DFT results

formula & symmetry & method & result \\
\hline
TaMnSi$_2$ & Immm & DFT (r2SCAN) & largest spin moment within a sphere 1.92 μB; best other order less best altermagnet -18 meV per magnetic atom \\
TiCo$_4$Al & F$\bar{4}$3m & DFT (r2SCAN) & interband ε2 (0.5 eV) 110; interband ε2 (0.75 eV) 71; interband ε2 (1 eV) 48; interband ε2 (1.25 eV) 44; interband ε2 (1.5 eV) 34; interband ε2 (2 eV) 23 \\
CaMgPt$_2$Si$_2$ & P$\bar{3}$m1 & DFT (r2SCAN) & interband ε2 (0.5 eV) 18; interband ε2 (0.75 eV) 25; interband ε2 (1 eV) 15; interband ε2 (1.25 eV) 16; interband ε2 (1.5 eV) 14; interband ε2 (2 eV) 8.0 \\
CaCo4Sn6 & I-42m & DFT (r2SCAN) & field gradient Vzz (Ca) 3.02 ×10²¹ V/m²; field gradient's asymmetry (Ca) 0.00; quadrupole coupling size (Ca) 2.98 MHz; highest NQR line (Ca) 0.639 MHz; field gradient Vzz (Co) -3.03 ×10²¹ V/m²; field gradient's asymmetry (Co) 0.27 \\
LaCuGa$_4$ & Cmcm & DFT (r2SCAN) & absorption of a small sphere in water (400 to 700 nm) 13 μm²/μm³; absorption of a small sphere in water (700 to 1350 nm) 3.4 μm²/μm³ \\
BaSrAu & Pbca & DFT (r2SCAN) & electrons per atom (filled shells, Ba 5p) 6.0; band centre from the Fermi level (filled shells, Ba 5p) -14.48 eV; electrons per atom (filled shells, Au 5d) 9.9; band centre from the Fermi level (filled shells, Au 5d) -4.77 eV \\
BaCaAgAu & Amm2 & DFT (r2SCAN) & mean Bader basin volume (Ba) 29.7 Å³; mean Bader basin volume (Ca) 17.5 Å³; mean Bader basin volume (Ag) 35.1 Å³; mean Bader basin volume (Au) 39.8 Å³ \\
Cu$_2$Ag$_3$ & C2/m & DFT (r2SCAN) & unscreened plasma energy of free electrons 8.36 eV; least unscreened plasma energy over polarisations 8.29 eV; plasmonic quality −ε1/ε2 at 633 nm 3.9; sunlight absorbed by an opaque piece 15 %; daylight through a 10 nm film 51 %; width of hyperbolic range 0.00 eV \\
CrMo$_2$S$_4$ & C2/c & DFT (r2SCAN) & elastic constant (C46) 16.1 GPa \\
ordered Sr$_{0.5}$Ca$_{0.5}$Al$_2$O$_4$ & Imm2 & DFT (r2SCAN) & energy of formation -3.32 eV per atom \\
AuSbS & P2$_1$3 & DFT (r2SCAN) & nearest neighbours (Sb–S) 2.45 Å; nearest neighbours (Au–S) 2.73 Å \\
CsMg4SbP2 & P4/mmm & r2SCAN+rVV10 & volume 27.2 Å³ per atom \\